compound; space group; system; method; remark; result
AgNa2PO4; I-42m, tetragonal; -; PBEsol; -; elastic Debye temperature 332.9 K
BaSr8As6; R-3; neutral As interstitial, 30-atom cell, from the pure elements; PBEsol; -; defect formation energy 0.54 eV
NiPdFe3Mn; Pm, monoclinic; -; LDA; doubtful: a reported test of magnetic order or of stability may not show what is said of it; largest spin moment on one atom 3.009 μB
Sc2Mn2FeCo3C2; Fmmm; -; PET-OMat-S (machine-learned potential); -; "transverse speed of sound in a polycrystal 3.610 km/s; elastic Debye temperature 533.3 K"
1T-niobium diselenide; -; Zr_Nb, x_Zr = 25%; vdW-DF; -; density of states within about 0.4 eV of the Fermi level 0.572 states/eV per atom
Pd4La2P3(100) surface; I-4m2, tetragonal; 4.2 Å thick film; HSE06; doubtful: it includes the strain energy of another functional's geometry; surface energy 1.31 J/m2
RuNiLaGe2; I-4m2, tetragonal; neutral Ni_Ru, 25-atom cell, chemical potentials of the pure elements; r²SCAN+rVV10; -; defect formation energy -0.01 eV
tellurium disulfide (TeS2); C2, monoclinic; isolated sheet, layer number N = 1; HSE06+D3; -; cleavage energy 0.17 J/m2